Relaxed structures from a DFT study of Al on Ge's site next to Ga on Ge's site in Ge (Fd-3m)

They can include metastable forms and reference structures, such as a clean host or a free molecule. Learned potentials proposed many of the starting structures, and made any amorphous part.

A periodic cell (AlGaGe214, charge -2), relaxed in HSE06:
216
Lattice="-16.9712 0.0001 0 -0.0001 16.9732 0 0 0 -16.9735" pbc="T T T"
Ge -16.265 0.697 -16.268
Ge -10.598 0.716 -16.268
Ge -4.955 0.711 -16.266
Ge -13.438 3.538 -16.267
Ge -7.782 3.533 -16.267
Ge -2.119 3.539 -16.268
Ge -16.266 6.386 -16.268
Ge -10.603 6.36 -16.266
Ge -4.963 6.352 -16.274
Ge -7.775 9.196 -16.268
Ge -2.107 9.208 -16.302
Al -16.272 12.015 -16.275
Ge -10.618 12.021 -16.268
Ge -4.929 12.021 -16.268
Ge -7.777 14.849 -16.266
Ge -13.429 14.859 -16.294
Ge -13.447 9.192 -16.248
Ge -2.123 14.84 -16.248
Ge -12.024 2.121 -14.852
Ge -6.367 2.124 -14.852
Ge -0.706 2.119 -14.855
Ge -9.191 4.948 -14.853
Ge -14.856 4.959 -14.858
Ge -3.536 4.954 -14.852
Ge -12.019 7.777 -14.862
Ge -6.361 7.779 -14.852
Ge -0.727 7.796 -14.857
Ge -14.853 10.626 -14.855
Ge -9.196 10.609 -14.855
Ge -3.519 10.589 -14.857
Ge -12.038 13.436 -14.854
Ge -6.356 13.431 -14.858
Ge -0.689 13.434 -14.855
Ge -14.851 16.25 -14.854
Ge -9.194 16.264 -14.852
Ge -3.539 16.269 -14.862
Ge -13.442 0.701 -13.444
Ge -7.778 0.705 -13.438
Ge -2.122 0.705 -13.438
Ge -16.264 3.538 -13.44
Ge -10.609 3.536 -13.438
Ge -4.948 3.537 -13.439
Ge -13.437 6.369 -13.439
Ge -7.778 6.367 -13.439
Ge -2.112 6.366 -13.439
Ge -16.245 9.192 -13.449
Ge -10.61 9.193 -13.438
Ge -4.949 9.203 -13.439
Ge -13.429 11.995 -13.431
Ge -7.777 12.023 -13.44
Ge -2.124 12.042 -13.449
Ge -10.613 14.845 -13.444
Ge -4.946 14.85 -13.439
Ge -16.292 14.858 -13.431
Ge -14.85 2.121 -12.025
Ge -9.194 2.121 -12.024
Ge -3.535 2.121 -12.025
Ge -0.71 4.948 -12.021
Ge -12.024 4.952 -12.026
Ge -6.363 4.952 -12.025
Ge -14.859 7.777 -12.02
Ge -9.193 7.78 -12.025
Ge -3.534 7.781 -12.028
Ge -12.008 10.615 -12.01
Ge -6.367 10.606 -12.021
Ge -0.706 10.61 -12.044
Ge -14.851 13.436 -12.04
Ge -9.194 13.437 -12.025
Ge -3.539 13.428 -12.02
Ge -12.025 16.263 -12.026
Ge -6.363 16.263 -12.026
Ge -0.701 16.279 -12.01
Ge -16.265 0.716 -10.6
Ge -10.609 0.705 -10.611
Ge -4.949 0.706 -10.61
Ge -13.436 3.536 -10.611
Ge -7.778 3.536 -10.61
Ge -2.122 3.535 -10.608
Ge -16.263 6.36 -10.604
Ge -10.609 6.366 -10.61
Ge -4.948 6.367 -10.612
Ge -13.436 9.193 -10.612
Ge -7.78 9.194 -10.607
Ge -2.116 9.2 -10.618
Ge -16.265 12.021 -10.619
Ge -10.598 12.022 -10.6
Ge -4.955 12.024 -10.604
Ge -13.442 14.845 -10.615
Ge -7.778 14.851 -10.611
Ge -2.122 14.851 -10.612
Ge -12.022 2.121 -9.195
Ge -6.363 2.121 -9.195
Ge -0.708 2.125 -9.192
Ge -14.85 4.948 -9.192
Ge -9.193 4.951 -9.195
Ge -3.536 4.953 -9.195
Ge -12.023 7.78 -9.195
Ge -6.362 7.78 -9.195
Ge -0.708 7.782 -9.196
Ge -14.853 10.609 -9.197
Ge -9.19 10.608 -9.192
Ge -3.533 10.608 -9.196
Ge -12.024 13.437 -9.195
Ge -6.367 13.437 -9.192
Ge -0.706 13.434 -9.197
Ge -14.85 16.264 -9.195
Ge -9.194 16.265 -9.195
Ge -3.535 16.264 -9.195
Ge -13.436 0.705 -7.78
Ge -7.778 0.706 -7.78
Ge -2.122 0.709 -7.781
Ge -16.264 3.533 -7.783
Ge -10.608 3.536 -7.78
Ge -4.949 3.537 -7.779
Ge -13.437 6.367 -7.779
Ge -7.778 6.366 -7.779
Ge -2.122 6.367 -7.779
Ge -16.266 9.196 -7.777
Ge -10.606 9.194 -7.781
Ge -4.948 9.193 -7.779
Ge -13.438 12.023 -7.778
Ge -7.782 12.023 -7.783
Ge -2.119 12.021 -7.777
Ge -16.264 14.849 -7.778
Ge -10.609 14.851 -7.78
Ge -4.948 14.85 -7.779
Ge -14.85 2.124 -6.368
Ge -9.193 2.121 -6.365
Ge -3.536 2.121 -6.363
Ge -0.707 4.942 -6.374
Ge -12.023 4.952 -6.364
Ge -6.362 4.953 -6.363
Ge -14.85 7.779 -6.362
Ge -9.193 7.78 -6.363
Ge -3.529 7.786 -6.359
Ge -12.019 10.606 -6.368
Ge -6.373 10.609 -6.374
Ge -0.707 10.609 -6.355
Ge -14.856 13.431 -6.357
Ge -9.191 13.437 -6.368
Ge -3.536 13.437 -6.362
Ge -12.024 16.263 -6.364
Ge -6.363 16.264 -6.364
Ge -0.71 16.268 -6.368
Ge -16.263 0.711 -4.956
Ge -7.778 3.537 -4.95
Ge -16.272 6.353 -4.963
Ge -13.437 9.203 -4.95
Ge -10.603 12.024 -4.956
Ge -4.963 12.015 -4.963
Ge -2.112 14.85 -4.95
Ge -10.608 0.706 -4.95
Ge -4.948 0.704 -4.949
Ge -13.437 3.537 -4.949
Ge -2.122 3.537 -4.949
Ge -10.61 6.367 -4.949
Ge -4.947 6.368 -4.948
Ge -7.778 9.193 -4.949
Ge -2.12 9.195 -4.933
Ge -16.266 12.021 -4.93
Ge -13.437 14.85 -4.947
Ge -7.778 14.85 -4.949
Ge -12.023 2.121 -3.536
Ge -6.362 2.121 -3.536
Ge -0.708 2.12 -3.534
Ge -14.85 4.954 -3.537
Ge -9.193 4.953 -3.536
Ge -3.529 4.957 -3.53
Ge -12.026 7.781 -3.535
Ge -6.357 7.786 -3.53
Ge -0.679 7.775 -3.541
Ge -14.855 10.589 -3.52
Ge -9.194 10.608 -3.534
Ge -3.54 10.636 -3.541
Ge -12.019 13.428 -3.539
Ge -6.361 13.437 -3.537
Ge -0.727 13.432 -3.52
Ge -14.859 16.269 -3.539
Ge -9.193 16.264 -3.536
Ge -3.534 16.261 -3.535
Ge -13.436 0.705 -2.123
Ge -7.78 0.709 -2.122
Ge -2.116 0.698 -2.116
Ge -16.266 3.539 -2.12
Ge -10.606 3.535 -2.122
Ge -4.948 3.537 -2.123
Ge -13.437 6.366 -2.113
Ge -7.778 6.367 -2.123
Ge -2.12 6.382 -2.121
Ge -16.299 9.208 -2.108
Ge -10.616 9.2 -2.116
Ge -4.932 9.195 -2.121
Ge -13.447 12.042 -2.124
Ge -7.776 12.021 -2.12
Ge -2.108 11.988 -2.108
Ge -16.245 14.84 -2.124
Ge -4.949 14.85 -2.113
Ge -10.61 14.851 -2.123
Ge -14.853 2.119 -0.707
Ge -9.19 2.125 -0.708
Ge -3.534 2.12 -0.708
Ge -12.019 4.948 -0.71
Ge -6.373 4.942 -0.707
Ge -0.707 4.961 -0.707
Ge -14.855 7.796 -0.727
Ge -9.194 7.782 -0.708
Ge -3.54 7.775 -0.68
Ge -12.042 10.61 -0.706
Ge -6.354 10.609 -0.707
Ga -0.695 10.621 -0.696
Ge -14.853 13.435 -0.69
Ge -9.196 13.434 -0.707
Ge -3.52 13.432 -0.727
Ge -0.706 16.245 -0.706
Ge -12.008 16.279 -0.702
Ge -6.367 16.268 -0.71
